When Rb2KInF6 (Fm-3m, No. 225) is calculated with PBEsol, the me* is 0.55 m_e.